r²SCAN gives cubic VCo$_{12}$Ni$_{10}$B$_6$ in Fm$\bar{3}$m a formation energy of -0.1 eV/atom.